DFT results

HSE06//r2SCAN+rVV10 gives initially bare Ge(100), with buckled dimers (p(2×2)), after adsorbing 4.7 Cl per nm² (1.28 nm² cell) (remark: r2SCAN+rVV10 missed its lab check on level shifts) a change in vacuum level on surface modification, aligned to the potential in the slab interior of 1.28 eV.